First-principles data

Formula & Functional & Formation energy relative to the atom in crystalline Si and a host with the same charge [eV] & Migration barrier [eV] \\
\hline
O hopping along O-Si⁴⁺-O at a Si(001)/SiO2 interface, model B (around 16: Si-O-Si 143° and 152°) at +2.0% strain with charge +1 & HSE06 (VASP, on a learned potential's structure) & 4.27 & 0.911 \\